Task: estimate the harmonic transition-state theory on optB88-vdW//rev-vdW-DF2 result for the elementary step Ru(dmbd)(CO)<sub>3</sub>* → Ru(CH<sub>3</sub>C(CH)C(CH<sub>2</sub>)CH<sub>3</sub>)(CO)<sub>3</sub>* + H* on CO-precovered Ru(10-15) (5.9 CO/nm²) (1.69 nm² cell, dmbd: 2,3-dimethylbutadiene) (remark: the same calculation in rev-vdW-DF2 missed its lab check on clean surfaces' barriers; any barrier to entering the layer is left out; may be too fast, as any rise to the separated fragments isn't counted).
Answer: log10 of the unblocked reaction probability per gas-surface encounter at 300 °C (no blocking by the layer) 0.0

Task: estimate the harmonic transition-state theory on optB88-vdW//rev-vdW-DF2 result for *MoOCl<sub>3</sub> → *MoOCl<sub>2</sub> + *Cl on NH*-precovered Mo(110), 10.7 NH* nm⁻² (cell cross-section 1.12 nm^2) (remark: the same calculation in rev-vdW-DF2 missed its lab check on clean surfaces' barriers; the layer rearranges into a higher form than its reference, and a lower one may exist; may be too fast, as any rise to the separated fragments isn't counted).
Answer: log10 of the unblocked reaction probability per gas-surface encounter at 300 °C (no blocking by the layer) 0.0